compound & space group & case & method & remark & result \\
\hline
ordered Ga$_{0.25}$Al$_{0.75}$Sb & P-43m, #215 & Sb antisite on the Ga site & DD-RSH-CAM & further charges may be stable & donor level (+/0) below E$_{c}$ 0.37 eV \\
fergusonite LaNbO4 & C2/c & Cl on O's site, site 8f at 0.24 0.47 0.18 & r2SCAN with HSE06 band edges & further charges may be stable & donor level (+/0) below E$_{c}$ 1.40 eV \\
HfZrO4 & Cmmm & Ta on Zr's site & r2SCAN with HSE06 band edges & further charges may be stable & donor level (+/0) below E$_{c}$ 0.78 eV \\
anatase (titanium(IV) oxide) & - & Al at an interstitial site & DD-RSH-CAM & this method failed its lab check on such levels & triple donor level (3+/2+) below E$_{c}$ 0.28 eV \\